Computed values

formula, symmetry, method, result
HfPo, "P6₃/mmc, No. 194", r2SCAN, mean Bader charge (Hf) 1.21 e; mean Bader charge (Po) -1.21 e
Co₂Fe₃Ti(PO₄)₆, "R3, No. 146", r²SCAN+U, shear modulus 48.7 GPa; Young's modulus 130 GPa; Poisson ratio 0.34; density 3.49 g/cm³; hydrostatic bulk modulus 129 GPa; universal anisotropy index 0.57
CaMg2F6, C2/m, r2SCAN, volume 13 Å³ per atom
Sr₂LaInSe₅, "Cmc2₁, No. 36", r²SCAN+rVV10 shifted to the HSE06 gap, calculated onset above band gap 0.11 eV; onset of direct absorption at 10 per μm 3.31 eV; direct absorption at 589 nm 0.00 per μm; efficiency of an ideal solar cell 0.5 μm thick by direct absorption 17.2 %
Sc2Ru5B2As, P4/mbm, r2SCAN, "electrons per atom (filled shells, Sc 3d) 1.8; band centre from the Fermi level (filled shells, Sc 3d) -2.22 eV; electrons per atom (filled shells, Ru 4d) 7.3; band centre from the Fermi level (filled shells, Ru 4d) -2.46 eV; electrons per atom (filled shells, B 2p) 2.4; band centre from the Fermi level (filled shells, B 2p) -3.92 eV"
CaLaTe₂, "P6₃/mmc, No. 194", r²SCAN+rVV10, states at the Fermi level 0.12 per eV per atom
MgZn5, Cmmm, r2SCAN, states at the Fermi level per eV per atom of its element (Zn 3d) 0.007
CuMnRuO₆, "C2/c, No. 15", r²SCAN+U, resistivity times mean free path along worst axis 807 ×10⁻¹⁶ Ω m²
Ca₂ZnSi₂, "C2/m, No. 12", r2SCAN, mean Bader basin volume (Ca) 14.7 Å³; mean Bader basin volume (Zn) 21.3 Å³; mean Bader basin volume (Si) 30.1 Å³
Ba₃ZrAs₃, "Cmce, No. 64", r²SCAN+rVV10, energy above hull 53 meV/atom; cohesive energy 4.42 eV/atom; density 5.04 g/cm³
Sr₃Ir₂Ga₂, "Pbcm, No. 57", r2SCAN, nearest neighbours (Ir–Ga) 2.53 Å; nearest neighbours (Sr–Ga) 3.02 Å; nearest neighbours (Sr–Ir) 3.06 Å
Ba2ScHO3, P4/nmm, r2SCAN, mean Bader basin volume (Ba) 25.4 Å³; mean Bader basin volume (Sc) 8.7 Å³; mean Bader basin volume (O) 14.8 Å³; mean Bader basin volume (H) 15.6 Å³
HfTiZnAl, "P4mm, No. 99", r2SCAN, interband ε2 (3 eV) 13; interband ε2 (5 eV) 8.5
PbCo₂V₂O₈, "I4₁cd, No. 110", HSE06, calculated band gap 3.6 eV
Rb₂USnSe₄, "P2/m, No. 10", r²SCAN+rVV10, electron density of states mass 5.4 m_e; effective density of conduction states at 300 K 3.2e+20 per cm³; distance to the next conduction band of its spin 0.11 eV; hole mass 1.9 m_e; hole density of states mass 4.7 m_e; effective density of valence states at 300 K 2.5e+20 per cm³
HfPd2Pt5, Fmmm, r2SCAN, resistivity times mean free path along worst axis 13.9 ×10⁻¹⁶ Ω m²